Simulation summary

compound & functional & remark & p-type Schottky barrier height [eV] \\
\hline
Pd(110)/Bi2S3(100) stack & r2SCAN+rVV10 with HSE06 band edges & this method failed a lab check: a barrier's change between two metals on one substrate & 1.42 \\